When the recoil ejection of WH from the surface of initially clean W(110) with 4.7 H atoms added per nm² (outward normal recoil on the WH moiety as a whole, bridging ligands shared with neighbours included, surface coordination 10 W-W/1 W-H/2 H-W, W 1.11 Å down from the highest atom, 0.85 nm² surface cell, 0 K) is calculated with r2SCAN, the mean length of its W-W bonds to the surface (before the kick) is 2.90 Å, the length of its W-H bond to the surface (before the kick) is 2.01 Å, the mean length of its H-W bonds to the surface (before the kick) is 2.04 Å, the W-H bond length within the group (before the kick) is 1.91 Å, the total Bader charge of the group (before the kick) is -0.22 e and the Bader charge of the kicked W (before the kick) is 0.22 e.